Calculated properties

We ran DFT (r2SCAN) on KLaSn<sub>2</sub>O<sub>6</sub> (P4/mmm, #123) (pressurized to 10 GPa) and found that its change in volume is -5.121 %.
When Sr2ZrNbO6 (P4/mmm) (at 1.5 GPa) is calculated with DFT (PBE), the change in volume is -0.911 %.